DFT results

Mg segregated to the coincidence interface between Mo(110) and TiN(001), one solute atom per 0.84 nm², matched at 12:10 surface cells, rotated by 26.2°, TiN strained by -1.9% and -4.1% / r2SCAN meta-GGA (remark: not checked against measurements; an idealized interface, with no sites tried inside the TiN; the fracture surfaces are metastable) / free-surface segregation energy from a substitutional site in bulk Mo (negative if bound) (solute on the TiN fracture surface) 0.40 eV